Calculated properties

| formula | symmetry | theory | Sommerfeld coefficient γ in r2SCAN [mJ/(mol K²)] |
|---|---|---|---|
| orthorhombic Nd$_4$Pd$_3$Ga | No. 25 | r²SCAN with the coupling to phonons | 19.83 |
| orthorhombic NbPS | No. 71 | r²SCAN with the coupling to phonons | 4.82 |
| hexagonal Sc$_2$Ru$_{12}$P$_7$ | No. 174 | r²SCAN with the coupling to phonons | 37.32 |
| CaTi2N3 | P-3m1 | r²SCAN with the coupling to phonons | 7.01 |
| ScNbGaC | P63mc | r²SCAN with the coupling to phonons | 3.44 |
| hexagonal Ti$_2$InC | No. 194 | r²SCAN with the coupling to phonons | 2.97 |
| tetragonal Hf$_4$ZrN$_5$ | No. 87 | r²SCAN with the coupling to phonons | 12.95 |
| tetragonal ZrW$_7$ | No. 123 | r²SCAN with the coupling to phonons | 9.13 |
| hexagonal Zr$_6$ZnPb$_2$ | No. 189 | r²SCAN with the coupling to phonons | 28.48 |
| La2PtGe | Amm2 | r²SCAN with the coupling to phonons | 4.85 |
| tetragonal Ti$_4$NbC$_4$ | No. 87 | r²SCAN with the coupling to phonons | 13.38 |
| Ta13W3 | Amm2 | r²SCAN with the coupling to phonons | 69.48 |